When a pair made of a Be dopant on an Al site and a Zn dopant on an Al site (Be_Al–Zn_Al) in AlN (-1 charge state, S = 1/2, symmetry close to Cs) is calculated with DD-PBE0 on HSE06 geometries, the net spin on all the Al atoms is 0.01 electrons, the net spin on all the Be atoms is -0.01 electrons, the net spin on all the N atoms is 0.95 electrons and the net spin on all the Zn atoms is 0.05 electrons.